First-principles data

With PBEsol on r²SCAN geometries, we obtain for one impact of a neutral 25 eV Ar atom on F/Si(100)-(2×1) (two F per dimer, one on each atom) (incident along the normal, on a line that passes 1.31 Å from Si 2.5 Å below the top and 0.63 Å from Si 3.9 Å below the top, slab at 0 K) (remark: not checked against measurements; one trajectory, not a mean) a lasting energy change (of the relaxed slab holding the Ar and whatever left it, at rest, over the untouched slab and the free projectile) of 4.62 eV.
Calculations on one impact of a neutral 35 eV Ar atom on fluorinated m-HfO<sub>2</sub>(-111) (18.3 F/nm²) (incident along the normal, aimed at a point 0.1 Å from the highest Hf atom, on a line that passes 0.54 Å from F 1.8 Å above the top and 0.10 Å from Hf at the top, slab at 0 K) with r²SCAN (remark: not checked against measurements; one trajectory, not a mean) yield a reaction energy for initial slab + free projectile → relaxed slab + outgoing species at rest of 1.87 eV.
With PBEsol on r²SCAN geometries, we obtain for one impact of a neutral 25 eV Ar atom on rearranged form of amorphous SiO2 with F (incident along the normal, aimed at a point 0.1 Å from the middle of the widest gap between the top atoms, on a line that passes 1.84 Å from F 0.5 Å below the top and 1.56 Å from O 1.2 Å below the top, slab at 0 K) (remark: not checked against measurements; one trajectory, not a mean; a learned potential made the glass) a reaction energy for initial slab + free projectile → relaxed slab + outgoing species at rest of 4.55 eV.